Computed values

formula, space group, case, method, remark, result, lab value
triclinic Li₄Ti₃Cr₂O₁₂ (lithium titanium chromium oxide), #2, -, PBE+U, -, volume 10.1 Å³/atom, -
ordered ZrS₁.₅Se₀.₅, -, two-dimensional crystal, WC, -, calculated smallest direct gap 0.909 eV, -
VPt2Se6, C2/m, -, LDA, doubtful: it includes the strain energy of another functional's geometry, formation energy -0.43 eV/atom, -
hexagonal LuCr₆Si₆ (lutetium chromium silicide), #191, -, GGA-PBE, -, largest spin moment on one atom 0.000 μB, -
tetragonal intermetallic Mo₂Al₃, #139, -, GGA-PBE, -, "elastic constant C33 252.2 GPa; elastic constant C44 93.27 GPa; Drude plasma energy (mean over directions) 4.182 eV; Drude plasma energy (in the basal plane) 4.389 eV; Drude plasma energy (along c) 3.734 eV; resistivity times mean free path, ρλ (mean over directions) 12.79 10⁻¹⁶ Ω m²", -
orthorhombic In₃P₂As, #20, -, PET-OMat-S (machine-learned potential), -, bulk modulus 54 GPa, -
tetragonal MnO₂ (manganese oxide), #102, at 8 GPa, GGA-PBE, -, calculated band gap 0.45 eV, "MnO2 (pyrolusite, P42/mnm) at ambient pressure: band gap 0.25 eV"
AgTaP2, R-3m, -, GGA-PBEsol, "doubtful: the k-mesh, or the interpolation on it, may be too coarse", density of states within about 0.2 eV of the Fermi level 0.350 states/eV per atom, -